Calculated properties

- CH$_{3}$CH(CH$_{3}$)CH$_{2}$CH(CH$_{3}$)CH$_{3}$ adsorbate on Ru(10-15): rev-vdW-DF2 (remark: this method missed its lab check on binding energies) Gibbs adsorption energy within the harmonic approximation at 200 °C and 10 Pa 0.16 eV, Gibbs adsorption energy within the harmonic approximation at 300 °C and 10 Pa 0.42 eV, Gibbs adsorption energy within the harmonic approximation at 400 °C and 10 Pa 0.68 eV
- CO$_{2}$ bound to the (001) face of β-Mo$_{2}$N terminated by both molybdenum and nitrogen: optB88-vdW//rev-vdW-DF2 (remark: the same calculation in rev-vdW-DF2 missed its lab check on binding energies) Gibbs adsorption energy within the harmonic approximation at 200 °C and 10 Pa -0.75 eV, Gibbs adsorption energy within the harmonic approximation at 300 °C and 10 Pa -0.49 eV, Gibbs adsorption energy within the harmonic approximation at 400 °C and 10 Pa -0.25 eV
- SiH2Cl2 adsorbed on W(110): r²SCAN+rVV10//rev-vdW-DF2 (remark: the same calculation in rev-vdW-DF2 missed its lab check on binding energies; some starts fell apart, so it may be short-lived) Gibbs adsorption energy within the harmonic approximation at 200 °C and 10 Pa -1.91 eV, Gibbs adsorption energy within the harmonic approximation at 300 °C and 10 Pa -1.65 eV, Gibbs adsorption energy within the harmonic approximation at 400 °C and 10 Pa -1.39 eV
- CH$_{3}$NH$_{2}$ surface species on C54-TiSi$_{2}$(131) with Si and Ti in the outermost layer (axis lengths a < b < c): optB88-vdW//rev-vdW-DF2 (remark: the same calculation in rev-vdW-DF2 missed its lab check on binding energies) Gibbs adsorption energy within the harmonic approximation at 200 °C and 10 Pa -0.44 eV, Gibbs adsorption energy within the harmonic approximation at 300 °C and 10 Pa -0.20 eV, Gibbs adsorption energy within the harmonic approximation at 400 °C and 10 Pa 0.03 eV
- adsorbed Al(CH$_{3}$CH(CH$_{2}$)CH$_{3}$)I2 on γ-TiAl(110) with Al termination: rev-vdW-DF2 (remark: this method missed its lab check on binding energies; some starts fell apart, so it may be short-lived) Gibbs adsorption energy within the harmonic approximation at 200 °C and 10 Pa -0.55 eV, Gibbs adsorption energy within the harmonic approximation at 300 °C and 10 Pa -0.26 eV, Gibbs adsorption energy within the harmonic approximation at 400 °C and 10 Pa 0.03 eV
- AlHCl$_{2}$ adsorbed on the (110) facet of Al$_{3}$Ti with Al as the terminating layer: optB88-vdW//rev-vdW-DF2 (remark: the same calculation in rev-vdW-DF2 missed its lab check on binding energies) Gibbs adsorption energy within the harmonic approximation at 200 °C and 10 Pa -0.60 eV, Gibbs adsorption energy within the harmonic approximation at 300 °C and 10 Pa -0.34 eV, Gibbs adsorption energy within the harmonic approximation at 400 °C and 10 Pa -0.08 eV
- AlF3 adsorbed on Al/Ni-terminated NiAl(110): optB88-vdW//rev-vdW-DF2 (remark: the same calculation in rev-vdW-DF2 missed its lab check on binding energies) Gibbs adsorption energy within the harmonic approximation at 200 °C and 10 Pa -0.68 eV, Gibbs adsorption energy within the harmonic approximation at 300 °C and 10 Pa -0.42 eV, Gibbs adsorption energy within the harmonic approximation at 400 °C and 10 Pa -0.17 eV
- Al(CH$_{3}$)$_{2}$Cl adsorbate on Mo(321): optB88-vdW//rev-vdW-DF2 (remark: the same calculation in rev-vdW-DF2 missed its lab check on binding energies; some starts fell apart, so it may be short-lived) Gibbs adsorption energy within the harmonic approximation at 200 °C and 10 Pa -1.22 eV, Gibbs adsorption energy within the harmonic approximation at 300 °C and 10 Pa -0.92 eV, Gibbs adsorption energy within the harmonic approximation at 400 °C and 10 Pa -0.63 eV
- HMe-amd adsorbed on Ni-terminated δ-Ni2Si(100) (axes b < a < c), HMe-amd: N,N'-dimethylacetamidine: RPBE//rev-vdW-DF2 (remark: the same calculation in rev-vdW-DF2 missed its lab check on binding energies) Gibbs adsorption energy within the harmonic approximation at 200 °C and 10 Pa 0.76 eV, Gibbs adsorption energy within the harmonic approximation at 300 °C and 10 Pa 1.05 eV, Gibbs adsorption energy within the harmonic approximation at 400 °C and 10 Pa 1.34 eV
- CH3CH2CH3 adsorbed on N-terminated ε-TaN(10-11): r²SCAN+rVV10//rev-vdW-DF2 (remark: the same calculation in rev-vdW-DF2 missed its lab check on binding energies) Gibbs adsorption energy within the harmonic approximation at 200 °C and 10 Pa 0.35 eV, Gibbs adsorption energy within the harmonic approximation at 300 °C and 10 Pa 0.59 eV, Gibbs adsorption energy within the harmonic approximation at 400 °C and 10 Pa 0.81 eV
- SiHF$_{3}$ adsorbed on the (110) facet of Mo$_{5}$Si$_{3}$ with Si as the terminating layer: r²SCAN+rVV10//rev-vdW-DF2 (remark: the same calculation in rev-vdW-DF2 missed its lab check on binding energies; some starts fell apart, so it may be short-lived) Gibbs adsorption energy within the harmonic approximation at 200 °C and 10 Pa 0.82 eV, Gibbs adsorption energy within the harmonic approximation at 300 °C and 10 Pa 1.03 eV, Gibbs adsorption energy within the harmonic approximation at 400 °C and 10 Pa 1.24 eV
- HN(CH$_{3}$)$_{2}$ adsorbed on the Al/Ir termination of IrAl(110): r²SCAN+rVV10//rev-vdW-DF2 (remark: the same calculation in rev-vdW-DF2 missed its lab check on binding energies) Gibbs adsorption energy within the harmonic approximation at 200 °C and 10 Pa 0.00 eV, Gibbs adsorption energy within the harmonic approximation at 300 °C and 10 Pa 0.25 eV, Gibbs adsorption energy within the harmonic approximation at 400 °C and 10 Pa 0.50 eV